Computed values

compound  space group  theory  theoretical band gap with spin-orbit coupling [eV]
PbNbS₂ (lead niobium sulfide)  P6₃/mmc, #194  hybrid DFT (HSE06)  0.00
Ca₅Au₂Ge₂ (calcium gold germanide)  Cmce, #64  DFT (r2SCAN)  0.00
HfMoCu  P4/nmm  DFT (r2SCAN)  0.00
Ba-La-Pt compound Ba₂LaPt  Amm2, #38  r2SCAN+rVV10  0.00
CsCrPuO6  Imma  r2SCAN+U  0.00
Au2InGaTe4  I-42m  hybrid DFT (HSE06)  0.00
CaMg2Au4Ga  R-3m  DFT (r2SCAN)  0.00
ScMgPt₄Si₂ (scandium magnesium platinum silicide)  Amm2, #38  DFT (r2SCAN)  0.00